Calculated properties

compound; symmetry; case; functional; result
tetragonal Zr3P; P42/n, No. 86; face: (1 1 0); r2SCAN; surface energy of the lowest termination of (110) 1.76 J/m²
rhombohedral SrCu2Ga; R-3m, No. 166; face: (1 1 0); r2SCAN+rVV10; surface energy of the lowest termination of (110) 0.87 J/m²
zincblende MgS; -; face: (1 1 0); r2SCAN+rVV10; surface energy of the lowest termination of (110) 0.773 J/m²
tetragonal Nb6AuIn; P4/mmm, No. 123; face: (1 1 0); r2SCAN; surface energy of the lowest termination of (110) 1.32 J/m²
tetragonal Ta3W2; I4/mmm, No. 139; face: (1 1 0); r2SCAN; "surface energy of the lowest termination of (110) 2.64 J/m²; work function of the lowest termination of (110) 4.91 eV"
tetragonal Ti5Te4; I4/m, No. 87; face: (1 1 0); PBEsol; "surface energy of the lowest termination of (110) 0.52 J/m²; work function of the lowest termination of (110) 3.76 eV"
Sc5Ru4Au; P4/mmm; face: (1 1 0); r2SCAN; "surface energy of the lowest termination of (110) 1.52 J/m²; work function of the lowest termination of (110) 3.91 eV"
orthorhombic Mn2FeGe3; Cmmm, No. 65; face: (1 1 0), element: Ge; r2SCAN; "surface energy of the lowest termination of (110) 1.23 J/m²; work function of the lowest termination of (110) 4.55 eV; share of Ge in (110) as seen from above 74 %"